Calculated properties

When YZnSn (P6$_3$/mmc, No. 194) (biaxially strained by +1% in the (0001) plane) is calculated with r2SCAN+D3(BJ), the cell volume per atom is 22 Å³ per atom.

When MnAl$_2$TiO$_6$ (R3, No. 146) is calculated with HISS (remark: not the ground state), the cell volume per atom is 9 Å³ per atom.